Computed values

| Compound | Symmetry | System | Functional | Remark | Result |
|---|---|---|---|---|---|
| low quartz (SiO₂) | - | substitutional copper on the silicon site, lowest-energy configuration for each charge state | DD-r2SCAN | not checked against measurements | E(-/2-) - E_VBM 5.83 eV; pressure dependence of the (-1/-2) level above E_V, d(E_T − E_V)/dP 33 meV/GPa; rate of change with pressure of E_C − E_T for the (-1/-2) level 96 meV/GPa |
| a 5-layer stack of BN in Ab Bc Ab Bc Ab stacking | - | sites lettered from the bottom, anions in capitals | rev-vdW-DF2 with spin-orbit coupling | not checked against measurements | M-valley conduction band edge E_c relative to the vacuum level on the upper side -1.741 eV; layer 1 character of the conduction-band minimum (bottom layer = 1) 4 %; layer 2 character of the conduction-band minimum (bottom layer = 1) 32 %; layer 3 character of the conduction-band minimum (bottom layer = 1) 29 %; layer 4 character of the conduction-band minimum (bottom layer = 1) 32 %; layer 5 character of the conduction-band minimum (bottom layer = 1) 4 % |
| amorphous In-Ga-Zn oxide (In:Ga:Zn = 1:4:1) | - | Ga atom (bonded to 4 O; 1.72 Å from the defect) at an O vacancy (charge +2; the missing O was bonded to 1 In and 2 Ga; nearest metals Ga at 1.7 Å, Ga at 2.1 Å, In at 2.8 Å, Zn at 3.0 Å and Ga at 3.4 Å) | HSE06 on r2SCAN geometries | such values missed their lab check; a learned potential made the glass | ⁷¹Ga quadrupolar coupling constant C_Q -16.2 MHz |
| amorphous Hf2Si2O5N2 | - | reaction Si-N + H2O → Si-OH + H-N of one molecule with one Si-N bond, at one 1.7 Å bond picked as typical, with the attacked Si bonded to 2 O and 2 N, and the leaving N to 3 Si at angles of 122° and 123° to the bond | transition-state theory on r2SCAN+rVV10 | not checked against measurements; a learned potential made the glass; other bonds change too; may be several orders of magnitude too high; the search is unsure in glasses with a metal; the highest of 2 saddles; rough, as the saddle's unstable mode wasn't resolved; the attacked bond doesn't fully break; a higher saddle may lie on the way; no tunnelling or back reaction | log10 of the reaction rate per bond in s⁻¹ at 25 °C, in equilibrium with the gas at 1 bar -33.6 |
| substitutional Ge at a top-layer Sc site of the Sc-terminated ScSi(010) surface | - | axes c < a < b | RPBE on rescaled rev-vdW-DF2 geometries | the same calculation in rev-vdW-DF2 missed its lab check on pure metals; run without spin, though it may be magnetic | substitutional formation energy E_form (Ge supplied by solid germanium, Sc removed to solid scandium) 1.84 eV |
| gaseous Hf(EtCp)(NMe2)3 | - | name: tris(dimethylamido)(ethylcyclopentadienyl)hafnium | PBE0-D3(BJ)//ωB97X-D3(BJ) | not checked against measurements | vertical ionization energy 6.74 eV; adiabatic ionization energy 6.47 eV |
| InP | F4̄3m | ordered alloy with C on 1 of 8 In sites, charge-neutral In₇CP₈ cell with F4̄3m symmetry | r2SCAN | - | average lattice constant a (per host unit cell) 5.737 Å; (V_alloy − V_host) per C atom -34.4 Å³ |
| ZrN | Fm-3m | randomly placed Si atoms on Zr sites, 12.0 per 100 lattice sites, or 24% of the Zr sites | PBEsol | the lattice partly rebuilt itself on relaxing | density 6.54 g/cm3; volumetric strain with respect to the ideal crystal with an equal number of sites (error bar of at least 0.5 percentage points) -3.3 % |